Within DFT (LDA), a slab model of the (001) surface of Sn (thickness ≈ 9 Å, As substituted for the outermost Sn) is found to have a near-Fermi-level density of states (DOS, window half-width ≈ 0.2 eV) of 0.624 states/eV per atom.
Within DFT (r2SCAN), C1 N2 Nb1 Ta2(010) surface (Amm2) (4.6 Å thin film) is found to have a near-Fermi-level density of states (DOS, window half-width ≈ 0.2 eV) of 0.909 states/eV per atom.
Within HSE06@PBE, a two-dimensional (2D) nanosheet of In1 S1 (R3m) (1-layer slab) is found to have a theoretical Eg^dir of 2.755 eV. In the lab, bulk In1 S1 (β, orthorhombic) shows a smallest direct gap of 2.58 eV.
Within DFT-PBEsol, the (100) surface of Pb3SSeTe (I4mm) (4.4 Å film) is found to have a theoretical Eg^dir of 1.369 eV.
Within PW91, bcc Nb(110) surface (18.7 Å thin film) (remark: doubtful: it includes the strain energy of another functional's geometry) is found to have a surface energy per unit area of 2.03 J/m2. As measured, Nb (Im-3m) has a mean surface energy of 2.1 J/m² (high temperature, near melting point).
Within PET-OMat-S (machine-learned potential), Ga incorporated on the Ge sublattice (3-fold site) in Ge2 Se1 Sn1 Te2 (P3m1) (substituted fraction x = 1/8) is found to have a substitution energy of -0.23 eV.
Within DFT-PBEsol, O2 Si1 (P1) is found to have a lattice constant a of 4.923 Å, a b-axis lattice constant of 7.091 Å and a lattice parameter c of 7.097 Å.
Within DFT-PBE, Ga6 Nb1 Ta1 (Cmme) is found to have a lattice constant a of 5.420 Å, a b-axis lattice constant of 8.781 Å, a lattice parameter c of 10.84 Å, a density ρ of 8.913 g/cm³, an average nearest-neighbor distance of 2.706 Å and a minimum distance between any two atoms of 2.698 Å.